According to PBEsol at r2SCAN's lattice, Al on Y's site next to interstitial O in cubic Y2O3 (Ia-3) (charge 0, C1 symmetry) has a bond length r(O–O) in the defect center of 1.479 Å and a mean Al–O distance (defect Al to 2 O neighbours) of 1.873 Å.